PET-MAD, anharmonic (SCPH), on a structure that the potential relaxed and DFT didn't gives CaSn [Cmcm] (temperature: 300) a lowest static frequency in the superlattice at 300 K by SCPH in a learned potential of 24 cm⁻¹, a static frequency of the softest mode that doubles the cell at 300 K by SCPH in a learned potential of 34 cm⁻¹, an anharmonicity σ, with zero-point motion, at 300 K by SCPH in a learned potential of 0.21, a vibrational free energy at 300 K by SCPH in a learned potential of -44.0 meV per atom, a temperature from which it is stable by SCPH in a learned potential of 0.0 K and an anharmonicity σ, without zero-point motion, at 300 K by SCPH in a learned potential of 0.21.
PET-MAD, anharmonic (SCPH), on a structure that the potential relaxed and DFT didn't gives Pb2La2O7 [Fd-3m] (temperature: 300) a lowest static frequency in the superlattice at 300 K by SCPH in a learned potential of 60 cm⁻¹, a static frequency of the softest mode that doubles the cell at 300 K by SCPH in a learned potential of 60 cm⁻¹, an anharmonicity σ, with zero-point motion, at 300 K by SCPH in a learned potential of 0.23, a vibrational free energy at 300 K by SCPH in a learned potential of 15.8 meV per atom, a temperature from which it is stable by SCPH in a learned potential of 0.0 K and an anharmonicity σ, without zero-point motion, at 300 K by SCPH in a learned potential of 0.21.
PET-OMat, anharmonic (SCPH), on a structure that the potential relaxed and DFT didn't gives CrThP2O8 [P-1] (temperature: 300) a lowest static frequency in the superlattice at 300 K by SCPH in a learned potential of 48 cm⁻¹, a static frequency of the softest mode that doubles the cell at 300 K by SCPH in a learned potential of 48 cm⁻¹, an anharmonicity σ, with zero-point motion, at 300 K by SCPH in a learned potential of 0.20, a vibrational free energy at 300 K by SCPH in a learned potential of 58.6 meV per atom, a temperature from which it is stable by SCPH in a learned potential of 0.0 K and an anharmonicity σ, without zero-point motion, at 300 K by SCPH in a learned potential of 0.19.
PET-OMat, anharmonic (SCPH), on a structure that the potential relaxed and DFT didn't predicts that CaCu2S2 [I41/amd] (temperature: 300) has a lowest static frequency in the superlattice at 300 K by SCPH in a learned potential of -18 cm⁻¹, a static frequency of the softest mode that doubles the cell at 300 K by SCPH in a learned potential of -17 cm⁻¹ and an anharmonicity σ at 300 K by SCPH in a learned potential of 0.43.
PET-OMat, anharmonic (SCPH) (on a structure that the potential relaxed and DFT didn't) predicts that Rb2KVCl5 [P4/mmm] (temperature: 300) has a lowest static frequency in the superlattice at 300 K by SCPH in a learned potential of 18 cm⁻¹, a static frequency of the softest mode that doubles the cell at 300 K by SCPH in a learned potential of 18 cm⁻¹, a static frequency of the lowest optical mode at Γ, if it's polar, at 300 K by SCPH in a learned potential of 39 cm⁻¹, an anharmonicity σ at 300 K by SCPH in a learned potential of 0.40, a vibrational free energy at 300 K by SCPH in a learned potential of -58.3 meV per atom and a temperature from which it is stable by SCPH in a learned potential of 0.0 K.
PET-OMat, anharmonic (SCPH), on a structure that the potential relaxed and DFT didn't gives Ba2CrTaO6 [Fm-3m] (temperature: 300) a lowest static frequency in the superlattice at 300 K by SCPH in a learned potential of 66 cm⁻¹, a static frequency of the softest mode that doubles the cell at 300 K by SCPH in a learned potential of 84 cm⁻¹, an anharmonicity σ, with zero-point motion, at 300 K by SCPH in a learned potential of 0.20, a vibrational free energy at 300 K by SCPH in a learned potential of 24.8 meV per atom, a temperature from which it is stable by SCPH in a learned potential of 0.0 K and an anharmonicity σ, without zero-point motion, at 300 K by SCPH in a learned potential of 0.18.
PET-OMAD, anharmonic (SCPH), on a structure that the potential relaxed and DFT didn't gives ordered Mg0.25Zn0.75Te [I-42m] (temperature: 300) a lowest static frequency in the superlattice at 300 K by SCPH in a learned potential of 27 cm⁻¹, a static frequency of the softest mode that doubles the cell at 300 K by SCPH in a learned potential of 36 cm⁻¹, a static frequency of the lowest optical mode at Γ, if it's polar, at 300 K by SCPH in a learned potential of 49 cm⁻¹, an anharmonicity σ at 300 K by SCPH in a learned potential of 0.26, a vibrational free energy at 300 K by SCPH in a learned potential of -46.2 meV per atom and a temperature from which it is stable by SCPH in a learned potential of 0.0 K.